Calculated properties

nitrogen atom bound to the bare nickel(100) surface, coverage 1.04 per nm²; rev-vdW-DF2; shortest adsorbate–surface N–Ni distance: 1.82 Å
α-cristobalite SiO2(101) surface with 4.9 single silanol groups per nm², band of the Mo-N stretch of N bonded to two C and Mo (3 modes per cell) at the reacting site after the step O-H* + Mo(NMe2)4 → O-Mo(NMe2)3* + HNMe2, 1.6 nm² cell; r²SCAN+rVV10 (remark: such values missed their lab check in r2SCAN+rVV10; the product may have lower forms; less sure, as it couples to atoms that were held); intensity-weighted average harmonic wavenumber: 549 cm-1; harmonic band position after H → D exchange: 488 cm-1